formula	symmetry	theory	remark	magnetic moment per atom [μB/atom]
monoclinic Ti3ZrN3	Cm	r2SCAN	-	0.00
Cu2NiTiO4	C2/c	r²SCAN+U	-	0.00
orthorhombic Ta4Cu2O11	Ama2	r2SCAN	-	0.00
rhombohedral ZnCuKAs	R3m	r²SCAN+rVV10	the magnetic order is undecided	0.17
In2GeS	I-42d	HSE06	-	0.00
cubic MgN2O6	Pa-3	HSE06	-	0.00
orthorhombic CoCaO3	Imma	r2SCAN	-	0.49
rhombohedral Hf3CN	R3m	r2SCAN	-	0.00
tetragonal WTaHfB2	P4/mbm	PBEsol	-	0.00
cubic NiBaO3	Pn-3	HSE06	-	0.00
tetragonal In2TlKTeSe3	P4/mbm	r²SCAN+rVV10	-	0.00
monoclinic SnGaBaCsTe4	P21/c	r²SCAN+rVV10	-	0.00
orthorhombic Ta2Sc5B13	Cmcm	r2SCAN	-	0.00
tetragonal MoO2	I4/m	r²SCAN+U	-	0.67
orthorhombic SbO2	Pbcn	r²SCAN+rVV10	-	0.00
orthorhombic CoMoP	Pnma	r2SCAN	the magnetic order is undecided	0.05